First-principles data

Within DFT (r2SCAN), an O atom (bonded to 1 Ga and 2 Zn; 3.25 Å from the defect) at interstitial H (charge -1; as H on metal; nearest metals Ga at 1.6 Å, Zn at 2.1 Å, Zn at 2.8 Å, Ga at 2.9 Å and Zn at 3.5 Å) in amorphous oxide of Ga and Zn in the atomic ratio 2:1 (remark: such values missed their lab check; a learned potential made the glass; usually not the lowest form at this charge; includes a lasting rearrangement of the glass) is found to have a C_Q (e²qQ/h) of ¹⁷O of 5.72 MHz and a quadrupolar asymmetry parameter ηQ of 0.08.
Within HSE06 on r2SCAN geometries, an O atom (bonded to 3 In and 1 Zn; 3.24 Å from the defect) at an O vacancy (charge +2; the missing O was bonded to 2 In, 1 Ga and 1 Zn; nearest metals In at 2.4 Å, In at 2.5 Å, Ga at 2.6 Å, Zn at 2.9 Å and Zn at 3.0 Å) in a-InGaZnO (In:Ga:Zn = 3:2:1) (remark: such values missed their lab check; a learned potential made the glass) is found to have a C_Q (e²qQ/h) of ¹⁷O of -3.79 MHz.
Within HSE06 on r2SCAN geometries, an O atom (bonded to 1 In and 3 Zn; 2.94 Å from the defect) at an O vacancy holding one H (charge -1; as H on metal; the missing O was bonded to 3 In; nearest metals In at 2.1 Å, In at 2.2 Å, In at 2.3 Å, Zn at 3.1 Å and Zn at 3.2 Å) in amorphous oxide of In and Zn in the atomic ratio 1:1 (remark: such values missed their lab check; a learned potential made the glass; it may ionize in a larger cell; metals trap two of the electrons, and in HSE06 such forms are almost never as stable as charge +1; the sign means little, as η is near 1) is found to have a C_Q (e²qQ/h) of ¹⁷O of 1.59 MHz.
An O atom (bonded to 1 In and 2 Ga at 1.86 to 2.17 Å) in amorphous oxide of In and Ga in the atomic ratio 1:5 (defect-free, quenched sample 8) was studied in r2SCAN with semicore states (remark: such values missed their lab check; a learned potential made the glass), where its C_Q (e²qQ/h) of ¹⁷O equals 4.41 MHz.
Within DFT (r2SCAN), an O atom (bonded to 2 In and 1 Ga; 3.02 Å from the defect) at interstitial H (charge -1; as H on metal; nearest metals Zn at 1.7 Å, In at 1.9 Å, In at 3.1 Å, Zn at 3.2 Å and In at 3.2 Å) in amorphous In-Ga-Zn oxide (In:Ga:Zn = 4:1:1) (remark: such values missed their lab check; a learned potential made the glass; usually not the lowest form at this charge) is found to have a C_Q (e²qQ/h) of ¹⁷O of 5.50 MHz and a quadrupolar asymmetry parameter ηQ of 0.54.
An O atom (bonded to 3 Ga; 2.57 Å from the defect) at an O vacancy holding one H (charge +1; as H on metal; the missing O was bonded to 3 Ga; nearest metals Ga at 1.8 Å, Ga at 2.2 Å, Ga at 2.3 Å, Ga at 3.1 Å and Ga at 3.6 Å) in Ga₂O₃ in the amorphous phase was studied in HSE06 on r2SCAN geometries (remark: such values missed their lab check; a learned potential made the glass), where its C_Q (e²qQ/h) of ¹⁷O equals 5.80 MHz.
Within DFT (r2SCAN), an O atom (bonded to 1 In and 2 Ga; 3.41 Å from the defect) at interstitial H (charge -1; as a hydroxyl; nearest metals In at 2.4 Å, Ga at 2.5 Å, In at 2.8 Å, In at 2.8 Å and In at 3.2 Å) in a-InGaZnO (In:Ga:Zn = 2:1:1) (remark: such values missed their lab check; a learned potential made the glass; it may ionize in a larger cell; metals trap two of the electrons, and in HSE06 such forms are almost never as stable as charge +1; includes a lasting rearrangement of the glass; the sign means little, as η is near 1) is found to have a C_Q (e²qQ/h) of ¹⁷O of 4.92 MHz and a quadrupolar asymmetry parameter ηQ of 0.94.
An O atom (bonded to 2 In and 2 Zn; 3.92 Å from the defect) at an O vacancy with one H 3.1 Å away (charge -1; as H on metal; the missing O was bonded to 2 Ga and 1 Zn; the metals nearest to the vacant site are In at 1.8 Å, Zn at 2.1 Å, Ga at 2.7 Å, In at 3.0 Å and Ga at 3.1 Å) in a-InGaZnO (In:Ga:Zn = 1:1:2) was studied in HSE06 on r2SCAN geometries (remark: such values missed their lab check; a learned potential made the glass; it may ionize in a larger cell; metals trap two of the electrons, and in HSE06 such forms are almost never as stable as charge +1), where its C_Q (e²qQ/h) of ¹⁷O equals 1.04 MHz.
An O atom (bonded to 4 Zn at 1.95 to 2.06 Å) in amorphous oxide of In and Zn in the atomic ratio 1:2 (defect-free, quenched sample 5) was studied in r2SCAN with semicore states (remark: such values missed their lab check; a learned potential made the glass), where its C_Q (e²qQ/h) of ¹⁷O equals -2.10 MHz.
An O atom (bonded to 4 In; 3.01 Å from the defect) at an O vacancy holding two H (charge 0; as two H on metals; the missing O was bonded to 3 In; nearest metals In at 2.2 Å, In at 2.3 Å, In at 2.4 Å, In at 3.2 Å and In at 3.2 Å) in In₂O₃ in the amorphous phase was studied in LAK on r2SCAN geometries (remark: such values missed their lab check; a learned potential made the glass), where its C_Q (e²qQ/h) of ¹⁷O equals -2.23 MHz.
An O atom (bonded to 1 In, 1 Ga and 1 Zn; to 1 In, 1 Ga and 2 Zn without the defect; 3.57 Å from the defect) at an O vacancy holding two H (charge 0; as one H on metal and a hydroxyl; the missing O was bonded to 3 In; nearest metals In at 2.0 Å, In at 2.2 Å, In at 2.3 Å, Zn at 3.0 Å and In at 3.2 Å) in InGaZnO₄ in the amorphous phase was studied in LAK on r2SCAN geometries (remark: such values missed their lab check; a learned potential made the glass; includes a lasting rearrangement of the glass), where its C_Q (e²qQ/h) of ¹⁷O equals 5.16 MHz.
An O atom (bonded to 3 In and 1 Zn; 2.44 Å from the defect) at an O vacancy (charge +2; the missing O was bonded to 2 In and 2 Zn; nearest metals Zn at 2.3 Å, Zn at 2.4 Å, In at 2.4 Å, In at 2.7 Å and Zn at 2.9 Å) in amorphous In-Zn oxide (In:Zn = 1:5) was studied in HSE06 on r2SCAN geometries (remark: such values missed their lab check; a learned potential made the glass), where its C_Q (e²qQ/h) of ¹⁷O equals -2.77 MHz.
Within LAK on r2SCAN geometries, an O atom (bonded to 1 In, 1 Ga and 1 Zn; to 1 In, 2 Ga and 1 Zn without the defect; 2.79 Å from the defect) at interstitial H (charge -1; as a hydroxyl; nearest metals Ga at 2.4 Å, Ga at 2.6 Å, Ga at 2.6 Å, Zn at 2.7 Å and Zn at 2.8 Å) in a-InGaZnO (In:Ga:Zn = 1:1:4) (remark: such values missed their lab check; a learned potential made the glass; it may ionize in a larger cell; metals trap two of the electrons, and in HSE06 such forms are almost never as stable as charge +1; includes a lasting rearrangement of the glass; the sign means little, as η is near 1) is found to have a C_Q (e²qQ/h) of ¹⁷O of 3.77 MHz.
Within HSE06 on r2SCAN geometries, an O atom (bonded to 1 Ga and 2 Zn; 3.18 Å from the defect) at an O vacancy with one H 2.2 Å away (charge -1; as H on metal; the missing O was bonded to 2 In and 1 Zn; the metals nearest to the vacant site are In at 1.6 Å, Zn at 1.7 Å, In at 2.4 Å, Ga at 3.3 Å and In at 3.5 Å) in amorphous In-Ga-Zn oxide (In:Ga:Zn = 3:1:1) (remark: such values missed their lab check; a learned potential made the glass; it may ionize in a larger cell; metals trap two of the electrons, and in HSE06 such forms are almost never as stable as charge +1) is found to have a C_Q (e²qQ/h) of ¹⁷O of 4.36 MHz.
An O atom (bonded to 1 In and 2 Ga; 3.91 Å from the defect) at interstitial H (charge +1; as a hydroxyl; nearest metals Ga at 2.5 Å, Ga at 2.6 Å, Ga at 2.8 Å, Ga at 2.9 Å and In at 3.1 Å) in amorphous oxide of In and Ga in the atomic ratio 1:2 was studied in LAK on r2SCAN geometries (remark: such values missed their lab check; a learned potential made the glass; includes a lasting rearrangement of the glass), where its C_Q (e²qQ/h) of ¹⁷O equals 4.88 MHz.
Within DFT (r2SCAN), an O atom (bonded to 1 In and 3 Zn; 2.95 Å from the defect) at an O vacancy holding one H (charge +1; as H on metal; the missing O was bonded to 1 In and 3 Zn; nearest metals Zn at 1.8 Å, Zn at 2.0 Å, In at 2.4 Å, Zn at 2.5 Å and Zn at 3.0 Å) in amorphous oxide of In and Zn in the atomic ratio 1:3 (remark: such values missed their lab check; a learned potential made the glass) is found to have a C_Q (e²qQ/h) of ¹⁷O of -2.48 MHz and a quadrupolar asymmetry parameter ηQ of 0.64.
An O atom (bonded to 2 In, 1 Ga and 1 Zn at 1.91 to 2.24 Å) in a-InGaZnO (In:Ga:Zn = 1:4:1) (defect-free, quenched sample 7) was studied in r2SCAN with semicore states (remark: such values missed their lab check; a learned potential made the glass), where its C_Q (e²qQ/h) of ¹⁷O equals -2.33 MHz.
Within DFT (r2SCAN), an O atom (bonded to 3 In and 1 Zn; 3.34 Å from the defect) at an O vacancy holding one H (charge -1; as H on metal; the missing O was bonded to 3 In and 1 Zn; nearest metals In at 2.0 Å, In at 2.0 Å, Zn at 2.3 Å, In at 2.5 Å and In at 3.7 Å) in a-InGaZnO (In:Ga:Zn = 5:1:3) (remark: such values missed their lab check; a learned potential made the glass; it may ionize in a larger cell; metals trap two of the electrons, and in HSE06 such forms are almost never as stable as charge +1) is found to have a C_Q (e²qQ/h) of ¹⁷O of -2.88 MHz and a quadrupolar asymmetry parameter ηQ of 0.36.
Within LAK on r2SCAN geometries, an O atom (bonded to 1 Ga and 3 Zn; 3.14 Å from the defect) at an O vacancy holding two H (charge +2; as one H on metal and a hydroxyl; the missing O was bonded to 2 Ga and 1 Zn; nearest metals Ga at 1.8 Å, Zn at 2.2 Å, Ga at 2.9 Å, Zn at 3.1 Å and Ga at 3.2 Å) in amorphous oxide of Ga and Zn in the atomic ratio 1:1 (remark: such values missed their lab check; a learned potential made the glass; the sign means little, as η is near 1) is found to have a C_Q (e²qQ/h) of ¹⁷O of 1.84 MHz.
Within HSE06 on r2SCAN geometries, an O atom (bonded to 2 In and 1 Ga; 2.99 Å from the defect) at interstitial H (charge -1; as a hydroxyl; nearest metals In at 2.4 Å, In at 2.5 Å, In at 2.7 Å, In at 2.9 Å and Ga at 3.2 Å) in a-InGaZnO (In:Ga:Zn = 10:1:1) (remark: such values missed their lab check; a learned potential made the glass; it may ionize in a larger cell; metals trap two of the electrons, and in HSE06 such forms are almost never as stable as charge +1; includes a lasting rearrangement of the glass) is found to have a C_Q (e²qQ/h) of ¹⁷O of 5.16 MHz.
An O atom (bonded to 4 In at 2.07 to 2.37 Å) in amorphous oxide of In and Zn in the atomic ratio 5:1 (defect-free, quenched sample 4) was studied in LAK on r2SCAN geometries (remark: such values missed their lab check; a learned potential made the glass), where its C_Q (e²qQ/h) of ¹⁷O equals 2.13 MHz.
Within DFT (r2SCAN), an O atom (bonded to 2 In and 2 Zn; 3.09 Å from the defect) at interstitial H (charge -1; as H on metal; nearest metals In at 2.0 Å, In at 2.1 Å, In at 2.8 Å, In at 3.0 Å and Zn at 3.0 Å) in amorphous oxide of In and Zn in the atomic ratio 2:1 (remark: such values missed their lab check; a learned potential made the glass; usually not the lowest form at this charge; includes a lasting rearrangement of the glass) is found to have a C_Q (e²qQ/h) of ¹⁷O of 2.21 MHz and a quadrupolar asymmetry parameter ηQ of 0.48.
Within HSE06 on r2SCAN geometries, an O atom (bonded to 2 In and 1 Ga; 2.60 Å from the defect) at an O vacancy holding one H (charge -1; as H on metal; the missing O was bonded to 2 In and 2 Ga; nearest metals In at 1.9 Å, Ga at 1.9 Å, Ga at 2.1 Å, In at 2.6 Å and Ga at 3.5 Å) in amorphous oxide of In and Ga in the atomic ratio 2:1 (remark: such values missed their lab check; a learned potential made the glass; metals trap two of the electrons, and in HSE06 such forms are almost never as stable as charge +1) is found to have a C_Q (e²qQ/h) of ¹⁷O of 5.11 MHz.
An O atom (bonded to 1 In and 2 Ga; 3.58 Å from the defect) at interstitial H (charge +1; as a hydroxyl; nearest metals Ga at 2.4 Å, Ga at 2.5 Å, In at 2.6 Å, Ga at 2.7 Å and In at 3.0 Å) in a-InGaZnO (In:Ga:Zn = 1:2:1) was studied in LAK on r2SCAN geometries (remark: such values missed their lab check; a learned potential made the glass), where its C_Q (e²qQ/h) of ¹⁷O equals 5.11 MHz.